First-principles data

Ti6Sc2O (space group P-3m1) by PBEsol => elastic constant C33 203.3 GPa, elastic constant C44 56.80 GPa, Poisson's ratio (Hill average) 0.285, longitudinal speed of sound in a polycrystal 6.394 km/s, transverse speed of sound in a polycrystal 3.508 km/s, elastic Debye temperature 457.6 K
Bi1 Ge1 O5 Sb1 (space group Cm) by PBEsol => transverse speed of sound in a polycrystal 2.369 km/s, elastic Debye temperature 321.9 K